r2SCAN ΔSCF on HSE06 geometries gives an O atom (bonded to 2 Zr at 1.93 to 1.95 Å with an angle of 155°; 0.7 Å into the monoclinic ZrO2 from the interface) in a stack of monoclinic ZrO2(001) on amorphous SiO2 (remark: atoms' shifts narrowly missed their lab check; one small model of the interface) an O 1s CLS vs. the average BE in the m-ZrO<sub>2</sub> interior of -0.45 eV. r2SCAN+rVV10 gives Ta(NtBu)(NEt2)3 adsorbed on bare InP(110) (intact molecule, surface coverage 0.51 nm^-2) (remark: this method missed its lab check) an E<sub>ad</sub> (negative values indicate attraction to the surface) of -1.57 eV. r2SCAN on HSE06 geometries gives W on In's site next to a vacancy of In in InGaZnO4 (P2/m) (Ga and Zn ordered in rows, charge +2, spin 1, on the In site with 6 O at a mean 2.19 Å and the In site with 6 O at a mean 2.19 Å, about C2 symmetry, nucleus: O with 1 Zn at 2.04 Å and 2 In at 2.20 to 2.22 Å, with the most spin, mean of 2 alike) a ¹⁷O quadrupole coupling constant of -11.4 MHz and a Voronoi spin population of the atom of 0.742 electrons. HSE06 on r2SCAN geometries predicts that a Ga atom (bonded to 5 O at 1.91 to 2.11 Å) in amorphous In-Ga oxide (In:Ga = 1:2) (defect-free, quenched sample 1) (remark: such values missed their lab check; a learned potential made the glass) has a NQCC C_Q for Ga-71 of 13.8 MHz. PBEsol on r2SCAN+rVV10 geometries predicts that an unsupported 8-cation-layer (101) slab cleaved from ferroelectric o-HfO<sub>2</sub> (Pca21) (polar axis [001], F-substituted surfaces, 2 O per 36 Å² on each face exchanged for 2 F apiece) (remark: not checked against measurements; it may have no barrier to the lower form; only metastable) has a vacuum level step across the film (positive-polarization side minus negative-polarization side) of -1.48 eV. HSE06 predicts that substitutional Na on the Mg site in MgO (ground-state structure at each charge state q) (remark: not checked against measurements) has an ε(0/−1) − E<sub>v</sub> of 0.28 eV, a pressure coefficient of the (0/-1) charge transition level with respect to the valence band edge of -1 meV/GPa and a pressure coefficient of E<sub>C</sub> − ε(0/-1) of 65 meV/GPa. r2SCAN predicts that an unsaturated bond on Si coordinated by two Si atoms and one O atom close to where the HfO<sub>2</sub>/SiO<sub>2</sub> film meets the Si(001) surface (model 2) (0.5 Å into the Si from interface 1, the upper (001) face of Si against SiO2, total charge 0, reaction: Si• + H2 → Si-H + H) (remark: one path at one site in one model; the released atom ends up bonded, not free; the same calculation in HSE06 missed its lab check) has a barrier for the forward reaction of 0.78 eV, an E<sub>a</sub>,rev of 1.81 eV and an E<sub>FS</sub> − E<sub>IS</sub> of -1.02 eV. PBEsol predicts that polar orthorhombic (Pca21) HfO<sub>2</sub> with Mg on 3.12% of the cation sites and compensating vacancies on 1.56% of the O sites ((111) film, 0% biaxial strain, Hf<sub>31</sub>MgO<sub>63</sub> SQS cell, homogeneous polarization switching via Pbcm with O crossing the cation planes) (remark: the same calculation in r2SCAN+rVV10 missed its lab check; real films switch at far lower fields) has an E<sub>c</sub> (intrinsic, max. path slope, forward) of 18.4 MV/cm and an E<sub>c</sub> (intrinsic, max. path slope, backward) of 17.6 MV/cm.